First-principles data

Compound  Case  Method  Remark  Result
NH₃* dissociation to NH₂* + H* on CH₂CHCH₂/Ru(0001) with 2.9 CH₂CHCH₂ species/nm²  1.02 nm² surface supercell  RPBE//rev-vdW-DF2  -  forward barrier Ea,fwd, referenced to the adsorbed reactant 1.16 eV; Ea of the reverse step, with the products adsorbed apart as the reference 1.31 eV; change in apparent activation energy relative to the clean surface, both measured from the gas phase 0.40 eV
*SiHF → *SiH + *F on the Co/Si-terminated CoSi₂(110) facet  -  rev-vdW-DF2  this method missed its lab check  forward barrier Ea,fwd, referenced to the adsorbed reactant 0.65 eV
the reaction Ti(N(CH3)2)3(Cp)* → Ti(CH3NCH2)(N(CH3)2)2(Cp)* + H* on Si-terminated C54-TiSi2(111) precovered with 3.3 N(CH3)2 per nm²  1.82 nm² cell  RPBE//rev-vdW-DF2  the surface itself rearranges; the reactant is unbound in this method, so this means little  forward barrier Ea,fwd, referenced to the adsorbed reactant 1.71 eV
*Al(CH₃)F₂ → *Al(CH₃)F + *F on the Al/Ru-terminated RuAl(110) facet  -  RPBE//rev-vdW-DF2  the top lies below the separated reactants or products  forward barrier Ea,fwd, referenced to the adsorbed reactant 0.52 eV; ETS relative to the gas-phase reactant -0.29 eV
reaction AlH(CH3)2* → AlH(CH3)* + CH3* on Al-terminated θ-CuAl2(001) precovered with 3.8 (Cp) per nm²  1.83 nm² surface supercell  RPBE//rev-vdW-DF2  the surface itself rearranges; an adsorbed state may be short-lived; the barrier may be far too high, as the path may not begin at the reactant's lowest pose; the saddle has no imaginary mode on a rigid slab; the layer rearranges into a higher form than its reference, and a lower one may exist; the search may have missed a lower arrangement of the layer  forward barrier Ea,fwd, referenced to the adsorbed reactant 2.01 eV; Ea of the reverse step, with the products adsorbed apart as the reference 0.52 eV
*Hf(NH₃)Cl₄ → *Hf(NH₃)Cl₃ + *Cl on the Hf/N-terminated HfN(100) facet  -  r2SCAN+rVV10//rev-vdW-DF2  the same calculation in rev-vdW-DF2 missed its lab check  forward barrier Ea,fwd, referenced to the adsorbed reactant 0.95 eV
reaction Cu(cyclo[CCHCHCHCH])(P(CH3)3)* → Cu(P(CH3)3)* + cyclo[CCHCHCHCH]* on Al/Cu-terminated η2-CuAl(001) (axes b < c < a)  -  RPBE//rev-vdW-DF2  -  forward barrier Ea,fwd, referenced to the adsorbed reactant 0.76 eV
Si₂Cl₆* → 2SiCl₃* step on Si-terminated TaSi₂(10-12) + 6.5 Br/nm²  1.53 nm² surface supercell  optB88-vdW//rev-vdW-DF2  the same calculation in rev-vdW-DF2 missed its lab check on clean surfaces' barriers; the surface itself rearranges; the layer rearranges into a higher form than its reference, and a lower one may exist; further bonds break past the saddle  forward barrier Ea,fwd, referenced to the adsorbed reactant 3.19 eV; ETS relative to the gas-phase reactant 2.55 eV; change in apparent activation energy relative to the clean surface, both measured from the gas phase 2.55 eV